Pt4SrBaGeSb3 in #24 was studied in DFT-r2SCAN (remark: doubtful: the cell and its end members may not have kept one structure), where its alloy formation enthalpy from the P-4m2 parent compounds Ba2Pt4GeSb3 and Sr2Pt4GeSb3 equals 0.596 meV per atom.